Within DD-RSH-CAM, SbScSe3 (space group #11) (+2% uniaxial strain along [100]) is found to have a theoretical Eg^dir of 1.554 eV.

Within PBE0, BeCs2O2 (space group #139) is found to have a theoretical Eg^dir of 4.974 eV.

Within hybrid DFT (HSE06), AuH3Sr (space group #160) (on the lattice of BaAuH3) is found to have a theoretical Eg^dir of 3.404 eV.

Cd4S3Se (space group Pmm2) was studied in hybrid DFT (HSE06), where its theoretical Eg^dir equals 1.840 eV.